Calculated properties

r²SCAN+rVV10 predicts that glassy SiN0.064 (2.399 g/cc) (remark: a learned potential made the glass) has a harmonic phonon specific heat at 100 K of 0.291 J/(g K), a harmonic phonon specific heat at 150 K of 0.456 J/(g K), a harmonic phonon specific heat at 200 K of 0.579 J/(g K), a harmonic phonon specific heat at 250 K of 0.665 J/(g K), a harmonic phonon specific heat at 300 K of 0.724 J/(g K) and a harmonic phonon specific heat at 400 K of 0.796 J/(g K).

r²SCAN+rVV10 predicts that amorphous C65B35 at 2.583 g/cm³ (remark: a learned potential made the glass) has a harmonic phonon specific heat at 500 K of 1.42 J/(g K) and a harmonic phonon specific heat at 600 K of 1.59 J/(g K).

r²SCAN+rVV10 gives glassy La–Zr–Hf–O (18.2 at.% La, 14.5 at.% Zr, 3.6 at.% Hf and 63.6 at.% O) (remark: a learned potential made the glass) a harmonic phonon specific heat at 500 K of 0.415 J/(g K) and a harmonic phonon specific heat at 600 K of 0.425 J/(g K).

r²SCAN+rVV10 gives glassy Ta–La–O (23.5 at.% Ta, 7 at.% La and 69.4 at.% O) (remark: a learned potential made the glass) a harmonic phonon specific heat at 100 K of 0.135 J/(g K), a harmonic phonon specific heat at 150 K of 0.193 J/(g K), a harmonic phonon specific heat at 200 K of 0.238 J/(g K), a harmonic phonon specific heat at 250 K of 0.271 J/(g K), a harmonic phonon specific heat at 300 K of 0.296 J/(g K) and a harmonic phonon specific heat at 400 K of 0.329 J/(g K).

DFT (r2SCAN) gives amorphous Al75Y13.3Ni11.7 (remark: a learned potential made the glass) a harmonic phonon specific heat at 500 K of 0.618 J/(g K) and a harmonic phonon specific heat at 600 K of 0.625 J/(g K).

r²SCAN+rVV10 gives glassy GeAsSe (atomic ratio Ge:As:Se = 27:22:51) (remark: a learned potential made the glass) a harmonic phonon specific heat at 500 K of 0.320 J/(g K) and a harmonic phonon specific heat at 600 K of 0.322 J/(g K).

r²SCAN+rVV10 gives glassy Si–Ca–La–O (20.5 at.% Si, 10.2 at.% Ca, 7.2 at.% La and 62 at.% O) (remark: a learned potential made the glass) a harmonic phonon specific heat at 100 K of 0.240 J/(g K), a harmonic phonon specific heat at 150 K of 0.356 J/(g K), a harmonic phonon specific heat at 200 K of 0.445 J/(g K), a harmonic phonon specific heat at 250 K of 0.515 J/(g K), a harmonic phonon specific heat at 300 K of 0.571 J/(g K) and a harmonic phonon specific heat at 400 K of 0.650 J/(g K).

r²SCAN+rVV10 predicts that glassy SiB3 (2.494 g/cc) (remark: a learned potential made the glass) has a harmonic phonon specific heat at 500 K of 1.31 J/(g K) and a harmonic phonon specific heat at 600 K of 1.40 J/(g K).

r²SCAN+rVV10 gives glassy In–Zn–O (24.2 at.% In, 19.8 at.% Zn and 56 at.% O) (remark: a learned potential made the glass) a harmonic phonon specific heat at 100 K of 0.191 J/(g K), a harmonic phonon specific heat at 150 K of 0.272 J/(g K), a harmonic phonon specific heat at 200 K of 0.332 J/(g K), a harmonic phonon specific heat at 250 K of 0.375 J/(g K), a harmonic phonon specific heat at 300 K of 0.405 J/(g K) and a harmonic phonon specific heat at 400 K of 0.441 J/(g K).

r²SCAN+rVV10 gives glassy GeAsSeS (atomic ratio Ge:As:Se:S = 21:22:51:6) (remark: a learned potential made the glass) a harmonic phonon specific heat at 100 K of 0.223 J/(g K), a harmonic phonon specific heat at 150 K of 0.271 J/(g K), a harmonic phonon specific heat at 200 K of 0.296 J/(g K), a harmonic phonon specific heat at 250 K of 0.309 J/(g K), a harmonic phonon specific heat at 300 K of 0.317 J/(g K) and a harmonic phonon specific heat at 400 K of 0.326 J/(g K).

r²SCAN+rVV10 gives glassy GeSbSe (atomic ratio Ge:Sb:Se = 14:22:64) (remark: a learned potential made the glass) a harmonic phonon specific heat at 100 K of 0.205 J/(g K), a harmonic phonon specific heat at 150 K of 0.241 J/(g K), a harmonic phonon specific heat at 200 K of 0.258 J/(g K), a harmonic phonon specific heat at 250 K of 0.267 J/(g K), a harmonic phonon specific heat at 300 K of 0.272 J/(g K) and a harmonic phonon specific heat at 400 K of 0.277 J/(g K).

r²SCAN+rVV10 gives glassy BC:H (12 at.% B, 79 at.% C and 9 at.% H, 2.801 g/cc) (remark: a learned potential made the glass; the glass is under strong stress) a harmonic phonon specific heat at 100 K of 0.0805 J/(g K), a harmonic phonon specific heat at 150 K of 0.211 J/(g K), a harmonic phonon specific heat at 200 K of 0.379 J/(g K), a harmonic phonon specific heat at 250 K of 0.563 J/(g K), a harmonic phonon specific heat at 300 K of 0.747 J/(g K) and a harmonic phonon specific heat at 400 K of 1.08 J/(g K).

r²SCAN+rVV10 gives amorphous Ta74Hf26 oxide (remark: a learned potential made the glass) a harmonic phonon specific heat at 100 K of 0.125 J/(g K), a harmonic phonon specific heat at 150 K of 0.182 J/(g K), a harmonic phonon specific heat at 200 K of 0.227 J/(g K), a harmonic phonon specific heat at 250 K of 0.260 J/(g K), a harmonic phonon specific heat at 300 K of 0.286 J/(g K) and a harmonic phonon specific heat at 400 K of 0.319 J/(g K).

r²SCAN+rVV10 predicts that amorphous Si94B6 oxynitride with 35% N (remark: a learned potential made the glass; the cells have voids) has a harmonic phonon specific heat at 500 K of 0.976 J/(g K) and a harmonic phonon specific heat at 600 K of 1.05 J/(g K).

r²SCAN+rVV10 gives amorphous Hf51Al34La15 oxide (remark: a learned potential made the glass) a harmonic phonon specific heat at 100 K of 0.135 J/(g K), a harmonic phonon specific heat at 150 K of 0.205 J/(g K), a harmonic phonon specific heat at 200 K of 0.262 J/(g K), a harmonic phonon specific heat at 250 K of 0.306 J/(g K), a harmonic phonon specific heat at 300 K of 0.339 J/(g K) and a harmonic phonon specific heat at 400 K of 0.382 J/(g K).

DFT (r2SCAN) gives melt-quenched amorphous TaTiNbB (atomic ratio Ta:Ti:Nb:B = 39:29:8:24) (remark: a learned potential made the glass) a harmonic phonon specific heat at 100 K of 0.134 J/(g K), a harmonic phonon specific heat at 150 K of 0.175 J/(g K), a harmonic phonon specific heat at 200 K of 0.201 J/(g K), a harmonic phonon specific heat at 250 K of 0.217 J/(g K), a harmonic phonon specific heat at 300 K of 0.228 J/(g K) and a harmonic phonon specific heat at 400 K of 0.242 J/(g K).